Crystal  System  Functional  Remark  Bader net atomic charge of the reacting Ru at the saddle point [e]  Bader net atomic charge of the reacting Hf at the saddle point [e]  Bader net atomic charge of the reacting N at the saddle point [e]
bare Ru(0001)  reaction Hf(NMe2)4 → Hf(NMe2)3* + NMe2* (Hf(NMe2)4 = tetrakis(dimethylamido)hafnium) at a full inhibitor layer of methanethiol (bound by MeSH → CH3S* + ½ H2; 6.3 per nm²), 1.57 nm² cell  r2SCAN+rVV10  an unconfirmed saddle; the inhibitors move aside, over an unknown barrier  0.19  2.38  -1.11